Computed values

Crystal & Case & Theory & Remark & Result \\
\hline
0.25 ML O(fcc)/Ir(111)-(2×2) & I atom (bonded to 3 Ir of the surface; accepting an H bond from O) of reacted HI (split into I (on Ir) and H (on O)), surface coverage 0.98 nm⁻² & PBEsol ΔSCF on r2SCAN+rVV10 geometries & its lab check passed, but had no case like this; other products may be lower & binding energy Eb of the iodine 3d5/2 level with respect to the Fermi energy after calibration to one experimental line 619.80 eV \\
pristine RuAl (110) facet & I atom (bonded to 2 Ru of the surface) of reacted SiH2I2 (split into SiH (on Ru), H (on Ru), I (on Ru) and I (on Al and Ru)), surface coverage 1.00 nm⁻² & r2SCAN ΔSCF on r2SCAN+rVV10 geometries & its lab check passed, but had no case like this; other products may be lower & binding energy Eb of the iodine 3d5/2 level with respect to the Fermi energy after calibration to one experimental line 619.59 eV \\
Mo(110), with half a layer of O in threefold hollows (2×1) & I atom (bonded to 3 Mo of the surface; one of 2 alike) of reacted SiH2I2 (split into SiH2 (on O) and 2 × I (on Mo)), coverage 0.89 per nm² & r2SCAN ΔSCF on r2SCAN+rVV10 geometries & its lab check passed, but had no case like this; other products may be lower & binding energy Eb of the iodine 3d5/2 level with respect to the Fermi energy after calibration to one experimental line 619.57 eV \\
hydroxylated m-HfO2(-111) with terminal and bridging OH coverages of 2.3 and 2.3 nm⁻² & I atom (bonded to Hf of the surface; accepting an H bond from O) of reacted HI (split into I (on Hf) and H (on O)), surface coverage 0.76 nm⁻² & PBEsol ΔSCF on r2SCAN+rVV10 geometries & its lab check passed, but had no case like this; other products may be lower & I 3d5/2 BE (vs. E_vac of the adsorbate-free surface, one-point calibration to experiment) 623.73 eV \\
W(110) (clean surface) & I atom (bonded to Hf, and to W of the surface; one of 2 alike) of intact adsorbed HfI4, surface coverage 0.88 nm⁻² & RPBE ΔSCF on r2SCAN+rVV10 geometries & its lab check passed, but had no case like this; partly dissociated, with a bond stretched by over 18% & binding energy Eb of the iodine 3d5/2 level with respect to the Fermi energy after calibration to one experimental line 620.01 eV \\
pristine monoclinic ZrO2(-111) & I atom (in H2ISi; bonded to Si, and to Zr of the surface) of reacted SiH2I2 (split into H2ISi (on O and Zr) and I (on Zr)), surface coverage 0.75 nm⁻² & r2SCAN ΔSCF on r2SCAN+rVV10 geometries & its lab check passed, but had no case like this; other products may be lower & I 3d5/2 BE (vs. E_vac of the adsorbate-free surface, one-point calibration to experiment) 625.50 eV \\
(2×2)-O_hcp/Ru(0001) at θ_O = 0.25 & I atom (bonded to Hf, and to 3 Ru of the surface; one of 2 alike) of intact adsorbed HfI4, surface coverage 0.99 nm⁻² & RPBE ΔSCF on r2SCAN+rVV10 geometries & its lab check passed, but had no case like this; partly dissociated, with a bond stretched by over 18%; a bond of the surface opens & binding energy Eb of the iodine 3d5/2 level with respect to the Fermi energy after calibration to one experimental line 620.08 eV \\
bare α-Al2O3 (0001) substrate & I atom (bonded to Al of the surface) of reacted HI (split into I (on Al) and H (on O)), surface coverage 0.73 nm⁻² & HSE06 ΔSCF on r2SCAN+rVV10 geometries & its lab check passed, but had no case like this; other products may be lower & I 3d5/2 BE (vs. E_vac of the adsorbate-free surface, one-point calibration to experiment) 624.34 eV \\
clean NiSi(010) (Pnma setting, b the shortest axis) & I atom (bonded to Si of the surface) of reacted SiH2I2 (split into SiH2 (on Ni and Si), I (on Ni) and I (on Si)), surface coverage 0.89 nm⁻² & RPBE ΔSCF on r2SCAN+rVV10 geometries & its lab check passed, but had no case like this; the thin slab distorts; the surface is metastable, as it has a lower form; other products may be lower & binding energy Eb of the iodine 3d5/2 level with respect to the Fermi energy after calibration to one experimental line 619.28 eV \\
Cl-terminated Si(100)-(2×1) (one Cl per dimer atom) & I atom (bonded to Si of the surface) of reacted SiH2I2 (split into ClH2ISi (with Cl from the slab, with no bond to the surface) and I (on Si)), surface coverage 0.85 nm⁻² & HSE06 ΔSCF on r2SCAN+rVV10 geometries & its lab check passed, but had no case like this; other products may be lower & I 3d5/2 BE (vs. E_vac of the adsorbate-free surface, one-point calibration to experiment) 625.02 eV \\
dehydrated amorphous SiO2 with strained, exposed Si sites and 1.4 free OH/nm² & I atom (in HI2Si; bonded to Si; one of 2 alike) of reacted SiH2I2 (split into HI2Si (on O) and H (on Si)), surface coverage 0.69 nm⁻² & HSE06 ΔSCF on r2SCAN+rVV10 geometries & its lab check passed, but had no case like this; one small patch, and a learned potential made the glass; the surface is metastable, as it has a lower form; other products may be lower & I 3d5/2 BE (vs. E_vac of the adsorbate-free surface, one-point calibration to experiment) 625.99 eV \\
clean (100) facet of the cubic polymorph of TaN (distorted structure) & I atom (bonded to Ta of the surface) of reacted SiH2I2 (split into H2ISi (on Ta) and I (on Ta)), surface coverage 0.65 nm⁻² & PBEsol ΔSCF on r2SCAN+rVV10 geometries & its lab check passed, but had no case like this; the thin slab distorts; the surface is metastable, as it has a lower form; the slab is probably too thin, so it may be 0.4 eV off; other products may be lower & binding energy Eb of the iodine 3d5/2 level with respect to the Fermi energy after calibration to one experimental line 619.51 eV \\
(111)-oriented CoSi2 with a bare surface ending in the atomic planes Si, Co, Si & I atom (bonded to Co and Si of the surface) of reacted HI (split into I (on Co and Si) and H (on Co)), surface coverage 0.91 nm⁻² & PBEsol ΔSCF on r2SCAN+rVV10 geometries & its lab check passed, but had no case like this; other products may be lower & binding energy Eb of the iodine 3d5/2 level with respect to the Fermi energy after calibration to one experimental line 619.41 eV \\
clean amorphous InGaZnO4 surface & I atom (bonded to 3 Zn of the surface) of reacted SiH2I2 (split into H2ISi (on O) and I (on Zn)), surface coverage 0.86 nm⁻² & r2SCAN ΔSCF on r2SCAN+rVV10 geometries & its lab check passed, but had no case like this; one small patch, and a learned potential made the glass; other products may be lower & I 3d5/2 BE (vs. E_vac of the adsorbate-free surface, one-point calibration to experiment) 626.58 eV \\
Cu(111) (clean surface) & I atom (in H2ISi; bonded to Si, and to 3 Cu of the surface) of reacted SiH2I2 (split into H2ISi (on Cu) and I (on Cu)), surface coverage 1.14 nm⁻² & r2SCAN ΔSCF on r2SCAN+rVV10 geometries & its lab check passed, but had no case like this; other products may be lower & binding energy Eb of the iodine 3d5/2 level with respect to the Fermi energy after calibration to one experimental line 619.81 eV \\
pristine TiN (100) facet & I atom (bonded to C, and to Ti of the surface) of intact adsorbed EtI, surface coverage 0.86 nm⁻² & r2SCAN ΔSCF on r2SCAN+rVV10 geometries & its lab check passed, but had no case like this & binding energy Eb of the iodine 3d5/2 level with respect to the Fermi energy after calibration to one experimental line 620.78 eV \\